Computed values

[PBE] MoIrCuAl6(100) slab (space group No. 107), 8.0 Å film (remark: doubtful: it includes the strain energy of another functional's geometry): surface energy γ = 1.30 J/m²
[MACE-MPA-0+D3(BJ) (machine-learned potential)] AlIn2N3 (space group Cmc21): maximum zone-centre vibrational frequency of the computational cell = 681.0 1/cm, formation energy referenced to the P63mc phases of AlN and InN = 8.558 meV per atom
[WC] ordered W0.5Mo0.5Al5 (space group No. 149), neutral aluminum monovacancy (V_{Al}) (site 2 of 5), 36-atom cell, from the pure elements (remark: doubtful: it includes the strain energy of another functional's geometry): energy of formation = 2.10 eV
[MACE-MPA-0 (machine-learned potential)] HfPtSi2 (space group No. 26) (remark: doubtful: it relaxed to a cell whose proportions differ from the given one's by over 8%): Hill shear modulus = 49.61 GPa, Hill-averaged Young's modulus = 131.2 GPa, Poisson's ratio (Voigt–Reuss–Hill average) = 0.323, vL (polycrystal) = 4.189 km s⁻¹, S-wave velocity of the polycrystalline material = 2.144 km s⁻¹, ΘD (elastic) = 280.7 K
[RPBE] GaAl2SbAs2(100) slab (space group No. 119), 8.4 Å film: CBM depth below vacuum = 3.77 eV
[PBEsol] Ru2Al3(001) slab (space group No. 139), 14.2 Å film (remark: doubtful): near-Fermi-level density of states (DOS, window half-width ≈ 0.2 eV) = 0.205 states/eV per atom
[PET-OMat-S (machine-learned potential)] Bi2Se (space group No. 164), tellurium at the selenium position (Te_{Se}) (6-fold site), 1 in 12: ΔE_sub = 0.22 eV
[MACE-MPA-0 (machine-learned potential)] Pb4Hf2ZrNbO12 (space group No. 139): E_form = -2.52 eV per atom
[PBE] PtRu2GaAl2 (space group Cmmm), (100) surface, 4.2 Å film (remark: doubtful): DOS at the Fermi level = 0.967 states/eV per atom
[LDA] In10Al2AsPSb10 (space group No. 1): E_form = -0.10 eV per atom
[r2SCAN] ZnAsS (space group Pnma), (010) surface, 5.5 Å film: surface energy γ = 0.51 J/m²
[PBE] alpha-Ga2O3 (space group R-3c), (10-11) surface, 4.2 Å film: CBM depth below vacuum = 4.84 eV [lab value: Ga2O3 (C2/m): electron affinity = 4 eV (approximate)]